Calculated properties

| Formula | Symmetry | System | Method | Remark | Result |
|---|---|---|---|---|---|
| monoclinic LaO4Ta | - | K-on-La substitution, 1 in every 4 substituted | optPBE-vdW | doubtful: the cell isn't fully relaxed | calculated largest energy gap near the Fermi level 3.184 eV; calculated energy gap between occupied and unoccupied states 0.000 eV |
| MnFeGe | Pmmn | (010) surface, 5.7 Å film | DFT-LDA | - | E_vac − E_F 4.8 eV |
| Mg2In9Sn | P4/mmm | Al substituting for Mg, 1 in 4 | optPBE-vdW | doubtful: it includes the strain energy of another functional's geometry | substitutional energy 0.6 eV |
| francium thorium iodide Fr2ThI6 | P-3m1, #164 | (10-10) slab, 21.8-Å-thick slab | rev-vdW-DF2 | - | valence band maximum below the vacuum level 5.7 eV |
| intermetallic V15Ru | Pm-3m, #221 | neutral C in an interstitial position, Ru-rich environment, 32 atoms per supercell | PET-MAD-S 1.6 (machine-learned potential) | - | E_f -1.2 eV |
| Cr23C6 | Fm-3m | Li substituting for Cr (12-fold site), 1 in 23 | DFT-LDA | - | mean density of states in a window of roughly ±0.4 eV centred on E_F 0.771 states/eV per atom |
| intermetallic Ti4IrRh(101) | P4/mmm, #123 | 5.8-Å-thick slab | r²SCAN+SOC | - | E_vac − E_F 3.2 eV |
| intermetallic MnFe4Pt3Ni2 | C2/m, #12 | - | GGA-PBEsol | - | mean density of states in a window of roughly ±0.4 eV centred on E_F 1.000 states/eV per atom; degree of spin polarisation around E_F -6.34 %; highest spin magnetic moment among all atomic sites 3.005 μB |
| CGe8Sn | Cm, #8 | neutral Ge vacancy defect (site 5 of 8), 30-atom supercell | BEEF-vdW | doubtful: the cells may differ in a second way, such as a distortion that only some of them made, so their differences needn't come from the stated change | mean density of states in a window of roughly ±0.4 eV centred on E_F 0.226 states/eV per atom |
| FHK2 | P4/mmm, #123 | Cs-on-K substitution (next to 4 F and 2 H), 1 in every 16 substituted | r²SCAN | - | a-axis length 3.891 Å; unit cell dimension c 5.495 Å; average distance from the dopant site to its 6 nearest neighbors 2.899 Å; lattice volume change on a per-atom basis 3.139 % |
| intermetallic Sc6Ru5Ag | Immm, #71 | - | DFT-LDA | - | calculated bandgap energy 0.0 eV |
| MoW5S3Te9 | P3 | close pair | r²SCAN+rVV10 | - | minimum distance between the two molybdenum atoms 3.439 Å |
| intermetallic Zr3Au2Zn4 | - | film with its surfaces parallel to the (001) planes, film thickness ca. 14 Å, Miller–Bravais indices {10-11} in the hexagonal parent, Cu substitution at the outermost Zn positions | GGA-PBEsol | - | E_vac − E_F 4.1 eV |
| Al4As5In4Sb3 | Cm, #8 | P-on-As substitution (site 3 of 5), 1 in every 10 substituted | GGA-PBEsol | doubtful: it relaxed to a cell whose proportions differ from the given one's by over 8% | substitutional energy -0.1 eV |
| intermetallic TiMo5PtAl | Pmm2, #25 | - | HSE | - | ΔE_f -0.2 eV per atom |
| cadmium mercury telluride CdHg2Te3 | Pmm2, #25 | neutral Hg self-interstitial, 24-atom cell, μ_i = μ_i(pure element) | r²SCAN | - | E_f 1.4 eV |